DFT results

According to r²SCAN, Sr$_2$Al$_3$GaS$_4$Se$_4$ in Pm, No. 6 has a mean electronic relative permittivity of 4.699 and a long-wavelength refractive index (mean over directions) of 2.168.

According to PBEsol, NaLi3Sn2O6 in P1 has a mean electronic relative permittivity of 3.330 and a long-wavelength refractive index (mean over directions) of 1.825.

According to N12, BaPb$_2$F$_6$ in Immm, No. 71 has a mean electronic relative permittivity of 2.811 and a long-wavelength refractive index (mean over directions) of 1.676.

According to PBEsol, LaCu$_5$F$_8$ in I$\bar{4}$m2, No. 119 (remark: doubtful) has a mean electronic relative permittivity of 3.760 and a long-wavelength refractive index (mean over directions) of 1.939.

According to PBEsol, LiGaC in F$\bar{4}$3m, No. 216 has a mean electronic relative permittivity of 8.680, a long-wavelength refractive index (mean over directions) of 2.946 and a birefringence (extraordinary less ordinary index) of 0.000.

According to r²SCAN, Cu$_2$GaBTe$_4$ in I$\bar{4}$, No. 82 (uniaxial strain ∥ [100]: +1%, transverse dimensions constant) (remark: doubtful) has a mean electronic relative permittivity of 11.37 and a long-wavelength refractive index (mean over directions) of 3.372.

According to r²SCAN, Pd2P4SO11 in P2 has a mean electronic relative permittivity of 3.299 and a long-wavelength refractive index (mean over directions) of 1.816.

At the r²SCAN+D3(BJ) level, LiAlI4 in I-4 shows a mean electronic relative permittivity of 3.208, a long-wavelength refractive index (mean over directions) of 1.791 and a birefringence (extraordinary less ordinary index) of 0.023.